Simulation summary

Ta2Ir3Al3 [P-4m2]
functional: SOGGA
theoretical electronic band gap: 0.0 eV

Zr6CO2, film, in (10-10) orientation,, thickness: approx. 15 Å, indexing: ordered cell, substitution: S for outermost O
functional: HSEsol
theoretical electronic band gap: 0.0 eV

Ti2NbIn [Cmcm], (001) surface, film 4.7 angstroms in thickness
functional: HSE12s
theoretical electronic band gap: 0.0 eV

Ni2AuZn [I-4m2]
functional: DFT (r2SCAN)
theoretical electronic band gap: 0.0 eV

SrAu6Ge [R-3m], (11-20) surface, film 10.3 angstroms in thickness
functional: hybrid DFT (HSE06)
theoretical electronic band gap: 0.0 eV

Li8ZnCdN4 [P2/m]
functional: DD-r²SCANH
theoretical electronic band gap: 2.0 eV

SrRuGa, film, in (101) orientation,, thickness: approx. 8 Å, indexing: ordered cell, substitution: Sn for outermost Ga
functional: DFT-PBEsol
theoretical electronic band gap: 0.0 eV

AlO [I4/mmm]
functional: DFT (r2SCAN)
theoretical electronic band gap: 3.0 eV

Zn2InSb2 [P-3m1], (11-20) surface, film 8.6 angstroms in thickness
functional: hybrid DFT (HSE06)
theoretical electronic band gap: 0.0 eV

ScHfIrPd [F-43m]
functional: HISS+SOC
theoretical electronic band gap: 0.0 eV

BaCu2Te2 [Pnma]
functional: DFT (r2SCAN)
theoretical electronic band gap: 0.8 eV

Pb4SnSe2Te3 [I4mm], (100) surface, film 4.4 angstroms in thickness
functional: HSEsol
theoretical electronic band gap: 1.7 eV

ordered Sr0.5Ca0.5Ag [P4/mmm], (110) surface, film 10.6 angstroms in thickness
functional: DFT (LDA)
theoretical electronic band gap: 0.0 eV

MnTa2F12 [P-1]
functional: HSEsol
theoretical electronic band gap: 5.3 eV

ordered Pt5Se0.5S3.5 [P1]
functional: hybrid DFT (HSE06)
theoretical electronic band gap: 0.0 eV

Zr3VTe8 [R-3m], two-dimensional crystal, 2-layer
functional: r²SCAN+D3(BJ)
theoretical electronic band gap: 0.0 eV

Nb5Ir4Pd [P4/mmm], (110) surface, film 4.0 angstroms in thickness
functional: hybrid DFT (HSE06)
theoretical electronic band gap: 0.0 eV

TlHF2 [I4/mcm]
functional: DFT (r2SCAN)
theoretical electronic band gap: 3.8 eV

PuRh3 [Pm-3m]
functional: HISS
theoretical electronic band gap: 0.0 eV
experiment: band gap 0 eV (AuCu3 type, metallic, no gap)

TiTa8 [I4/mmm]
functional: SOGGA
theoretical electronic band gap: 0.0 eV

CrPd2Au6 [C2/m]
functional: DFT (LDA)
remark: not the ground state
theoretical electronic band gap: 0.0 eV

Ba5Se3STe [Imm2]
functional: DFT (r2SCAN)
theoretical electronic band gap: 2.2 eV

Ge5S2Se2Te [R3m]
functional: DFT (r2SCAN)
theoretical electronic band gap: 0.3 eV

IrCo2Pt [P4/nmm], (100) surface, film 3.7 angstroms in thickness
functional: PBEsol+SOC
theoretical electronic band gap: 0.0 eV